{"formula": "In1 Pt2 Sr1 Ti1", "sg": "I-4m2, No. 119", "xc": "PET-MAD-S 1.6 (machine-learned potential)", "elastic stiffness constant C44 [GPa]": 28.29, "Poisson's ratio νH in the Hill approximation": 0.359, "longitudinal wave velocity of the polycrystalline aggregate [km/s]": 3.691, "speed of sound (shear waves, polycrystal) [km/s]": 1.729, "θD from the mean sound velocity [K]": 207.9}
{"formula": "K1 Na2 Sc3 Se6", "sg": "Cm, No. 8", "xc": "LDA", "atomic volume [Å3/atom]": 23.0}
{"formula": "As1 Cu3 Se4", "sg": "P-43m, No. 215", "experiment": "As1 Cu3 Se4 (sphalerite): density = 5.61 g/cm³ (experimental)", "xc": "r2SCAN", "a-axis lattice constant [angstrom]": 5.557, "density ρ [g/cm3]": 5.628, "average nearest-neighbour interatomic distance [angstrom]": 2.394}
{"formula": "Al3 Ir2 Y1", "sg": "P6/mmm, No. 191", "xc": "LAK", "atomic volume [Å3/atom]": 17.3}
{"formula": "ordered Cs₀.₅K₀.₅H", "sg": "R3m, No. 160", "case": "keeping the RbKH₂ lattice", "xc": "r2SCAN", "average nearest-neighbour interatomic distance [angstrom]": 2.846, "⟨d⟩ from the Cs site to its 6 NNs [angstrom]": 3.027}
{"formula": "Ge1 Pt2 Si1 Ti2", "sg": "R3m, No. 160", "case": "-0.75% uniaxial strain parallel to [0001]", "xc": "TASK", "computed bandgap energy [eV]": 1.20}
{"formula": "Pb1 Pt2 Sc1", "sg": "Fm-3m, No. 225", "case": "keeping the ScCo₂Pb lattice", "xc": "HSE06", "mean density of states in a window of roughly ±0.2 eV centred on EF [states/eV per atom]": 0.378, "⟨vF⟩ [10⁵ m/s]": 8.131}
{"formula": "Cd3 Hg1 Mn2 Te6", "sg": "P3m1, No. 156", "case": "keeping the Cd₃HgZn₂Te₆ lattice", "xc": "r2SCAN", "lowest Γ-point phonon frequency excluding acoustic modes (imaginary reported as negative) [1/cm]": 15.63}